Calculated properties

Calculations on a (101)-oriented surface of tetragonal Rh4CoAl5 in P4/mmm (11.6 Å thick) with HISS yield a magnetic moment of 0.1 μB per atom.